DD-r²SCANH predicts that ordered Ba$_{0.5}$Sr$_{0.5}$HfO$_{3}$ (R3) (at 5 GPa) has a calculated lowest direct band-gap energy E$_{dir}$ of 7.443 eV.
HSE06+D3 gives TeS$_{2}$ (tellurium disulfide) (R$\bar{3}$m) (+2.4% uniaxial strain along [11-20]) a calculated lowest direct band-gap energy E$_{dir}$ of 1.036 eV, an E(ε) − E(0) of 4.048 meV per atom and a uniaxial stress σ (positive in tension) of 2.114 GPa.